Simulation summary

crystal, system, method, remark, adsorption energy (negative if bound) [eV]
N2H4 adsorbed on the (10-15) surface of ruthenium precovered with 1.2 dmbd per nm², "1.69 nm² cell, dmbd: 2,3-dimethylbutadiene", optB88-vdW//rev-vdW-DF2, the same calculation in rev-vdW-DF2 missed its lab check on clean surfaces, -1.84
HCHO(ads) on Mo(110) precovered with cyclopentadienyl (Cp) groups at 2.3 per nm², 1.75 nm² surface supercell, RPBE//rev-vdW-DF2, the same calculation in rev-vdW-DF2 missed its lab check on clean surfaces, -1.33